At the DFT-LDA level, the (001) surface of θ-CuGa2 (space group P4/mmm) (5.8 Å film) shows a density of states within about 0.2 eV of the Fermi level of 0.478 states/eV per atom.

At the GGA-PBEsol level, a neutral vacancy on the Al sublattice in w-aluminum nitride (36-atom supercell at +1% equibiaxial strain parallel to (0001), Al-rich growth conditions) shows a formation energy of 9.57 eV.

According to PBE+D3(BJ), a two-dimensional structure of aluminum chloride (space group #12) (1L) has a cleavage energy of 0.18 J/m².

At the SevenNet-l3i5 (machine-learned potential) level, ordered PdTe0.5Se1.5 (space group #4) shows a lowest optical phonon at the zone centre (negative if imaginary) of 11.02 cm⁻¹.

According to PBE+D3(BJ), ordered AuBr0.5Cl0.5 (space group #119) has a mean electronic relative permittivity of 5.626 and a long-wavelength refractive index (mean over directions) of 2.372.

According to rVV10, Al substituting for Sn in ZrSnTe4 (space group P-3m1) (1 in 4) has a density of states within about 0.4 eV of the Fermi level of 0.454 states/eV per atom.

At the vdW-DF-cx level, ScSn3 (0001) (space group #194) (slab thickness = 11.3 Å) (remark: doubtful: it includes the strain energy of another functional's geometry) shows a surface energy of 0.64 J/m².

Experiment gives Ta (bcc, Im-3m) a mean surface energy of 2.8 J/m². According to spline MEAM (force field), body-centered cubic tantalum (110) (slab thickness = 13.9 Å) has a surface energy of 2.75 J/m².